BN (space group F-43m, no. 216), native B interstitial, charge 0, spin 1/2, about C2v symmetry, nucleus: B with 4 N at 1.43 to 1.60 Å, 1.43 Å from the atom with the most spin, mean of 2 alike | HSE06 hybrid DFT (remark: in a test radical the isotropic part was over 25% off the all-electron value) | principal ¹¹B hyperfine value (smallest in size): -8.04 MHz | principal ¹¹B hyperfine value (middle in size): -14.7 MHz | principal ¹¹B hyperfine value (largest in size): -15.9 MHz | core-polarization part of the isotropic ¹¹B hyperfine coupling: 1.85 MHz